Simulation summary

DFT-r2SCAN run on hexagonal Na2NbH6 in P-62m (remark: the crystal is unstable) finished: energy required to liberate one H2 molecule = -0.04 eV per molecule
DFT-PBEsol run on orthorhombic ZrTi2S in Cmcm finished: modulus of elasticity in shear = 86 GPa, modulus of elasticity = 216 GPa
DFT-r2SCAN run on monoclinic Fe2Co2Al7 in C2/m finished: maximum on-site magnetic moment = 2.00 Bohr magnetons, magnetization = 0.40 T, unsigned degree of spin polarisation at E_F = 22 %, magnetic energy difference ΔE = E_other − E_FM (lowest-energy other order) = 18 meV per magnetic atom
DFT-r2SCAN run on tetragonal LaPd2GeSb in P4/nmm finished: calculated energy gap = 0.00 eV
r²SCAN+U run on double perovskite Ba2CoReO6 finished: bulk elastic modulus = 141 GPa
DFT-r2SCAN run on Co13Ir2 in P-1 finished: magnetic moment = 1.75 μ_B/atom
DFT-r2SCAN run on cubic MgCuAs in F-43m finished: volumetric mass density = 5.35 g/cm^3, ΔE vs. competing phases = 52 meV atom⁻¹, E_coh = 3.22 eV/atom, D(E_F) = 0.02 per eV per atom
DFT-r2SCAN run on tetragonal Pd15PtCd4 in P4/mmm finished: formation energy = -0.23 eV/atom
r²SCAN+rVV10 run on triclinic In2GeBi2 in P-1 finished: average volume per atom = 28.2 Å³/atom
r²SCAN+rVV10 run on triclinic AgBiP2S6 in P-1 finished: reaction energy for loss of solid sulfur = 0.51 eV per S atom, first-step mass loss due to S release = 25.3 %
DFT-HSE06 run on hexagonal Y3CuSnSe7 in P6_3 finished: calculated energy gap = 1.93 eV
DFT-r2SCAN run on Fe3Ni13 in P4/mmm finished: modulus of elasticity in shear = 104 GPa, modulus of elasticity = 269 GPa